First-principles data

BaCa<sub>4</sub>Bi<sub>2</sub>O<sub>2</sub> (Pmm2, No. 25) | HSE06 | mean distance from Ca to its 2 nearest neighbours: 2.428 Å
Ca3MgC8 (Immm) | r2SCAN | mean distance from Ca to its 2 nearest neighbours: 2.454 Å